DFT results

Compound & Space group & Theory & Remark & Result \\
\hline
RhCr & P4/mmm & r²SCAN+rVV10 & doubtful: it includes the strain energy of another functional's geometry & formation energy 0.1 eV atom⁻¹ \\
Zn$_4$SiGe$_3$O$_{12}$ & Cm & DFT (r2SCAN) & - & average electron effective mass 0.36 m_0 \\